DFT results

1. TaGeSi (space group P3₂12, No. 153): PBE a-axis lattice constant 4.907 Å, c lattice constant 6.711 Å